## V_O+NH near the interface of amorphous SiO2 on amorphous InGaZnO4, 1.3 Å into the amorphous InGaZnO4 from interface 1
HISS results
remark: one site in one model; shallow levels aren't counted; the passivant doesn't stay bonded at the defect; includes a wider rearrangement of the stack
thermodynamically stable charge state with EF at the valence band maximum of amorphous InGaZnO4: 4 e
stable charge state at the CBM of amorphous InGaZnO4: 0.00 e